First-principles data

gaseous Rh(Me-amd)(CO)2, name: dicarbonyl(N,N'-dimethylacetamidinato)rhodium
functional: r2SCAN-D4//ωB97X-D3(BJ)
remark: not checked against measurements
vertical ionization energy: 7.47 eV
adiabatic ionization energy: 7.11 eV
adiabatic electron affinity: 0.54 eV
anion vertical detachment energy: 1.47 eV

gaseous Ir(PF3), name: (trifluorophosphine)iridium
functional: r2SCAN-D4//ωB97X-D3(BJ)
remark: not checked against measurements
vertical ionization energy: 8.52 eV
adiabatic ionization energy: 8.31 eV

gaseous HOF, name: hypofluorous acid
functional: B2GP-PLYP-D3(BJ)//ωB97X-D3(BJ)
remark: not checked against measurements
vertical ionization energy: 13.03 eV
adiabatic ionization energy: 12.63 eV
adiabatic electron affinity (the anion is in loosely held pieces): 2.94 eV
anion vertical detachment energy (the anion is in loosely held pieces): 5.02 eV

gaseous [NbF5]2, name: niobium pentafluoride dimer
functional: ωB97M-V//ωB97X-D3(BJ)
remark: not checked against measurements; probably too low, as the hole spreads too widely
vertical ionization energy: 14.98 eV

gaseous GeF2Br2, name: dibromodifluorogermane
functional: r2SCAN-D4//ωB97X-D3(BJ)
remark: this method's mean absolute error is over its lab check's limit
vertical ionization energy: 11.10 eV

gaseous CClI2, name: chlorodiiodomethyl radical
functional: B2GP-PLYP-D3(BJ)//ωB97X-D3(BJ)
remark: not checked against measurements
vertical ionization energy: 7.63 eV
vertical electron affinity: 1.07 eV
adiabatic electron affinity: 2.25 eV
anion vertical detachment energy: 3.05 eV

gaseous MoCl2(NMe2), name: dichloro(dimethylamido)molybdenum
functional: CCSD(T)//ωB97X-D3(BJ)
remark: not checked against measurements
vertical ionization energy: 8.07 eV
adiabatic ionization energy: 7.65 eV
vertical electron affinity: 0.88 eV
adiabatic electron affinity: 1.30 eV

gaseous MoPhF5, name: pentafluoro(phenyl)molybdenum
functional: PBE0-D3(BJ)//ωB97X-D3(BJ)
remark: not checked against measurements
vertical ionization energy: 9.77 eV
adiabatic ionization energy (the cation is rearranged): 8.07 eV
vertical electron affinity: 3.17 eV
adiabatic electron affinity: 3.71 eV
anion vertical detachment energy: 4.24 eV